Computed values

Be6 Mg2 Po1 Te7 (P-4m2, #115)
functional: r2SCAN+rVV10
bulk modulus B0: 53 GPa